Simulation summary

[rev-vdW-DF2] α-cristobalite SiO2(101) with 4.9 single silanols per nm², band of the bend of CH bonded to two C and Hf (the 6th highest in wavenumber of 6 such; 3 modes per cell) at the reacting site after the step O-Hf(C5H5)(NMe2)2* → O-HfH(C5H5)(NMe2)* + MeN=CH2 (earlier: HfCp(NMe2)3 binds at O-H and loses NMe2 as HNMe2), 1.6 nm² cell (remark: not checked against measurements; the product may have lower forms): infrared intensity (per cell, field normal to the surface) = 56 km/mol
[DFT (PBEsol)] otherwise H-covered Si(110), band of the bend of SiH bonded to Ge and two Si (2 modes per cell) at the reacting site before the step SiH2Cl2(g) → SiH2Cl* + Cl* (at two bonded surface atoms (bare Ge and bare Ge)), 1.3 nm² cell (remark: not checked against measurements): infrared intensity (per cell, field normal to the surface) = 1.0 km/mol
[rev-vdW-DF2] amorphous Si3N4 with surface NH2 (4.3 nm⁻²) and NH (4.3 nm⁻²), band of the wag of NH2 bonded to Si (one mode per cell), 1.2 nm² surface cell (remark: not checked against measurements; one small patch, and a learned potential made the glass; less sure, as it couples to atoms that were held): infrared intensity (per cell, field normal to the surface) = 20 km/mol